{"compound": "La2MnIr4Ga3", "space_group": "P-4m2, No. 115", "system": "Ir-193 Mossbauer data", "method": "r²SCAN", "mean IS (vs. metallic Ir) [mm/s]": 0.65}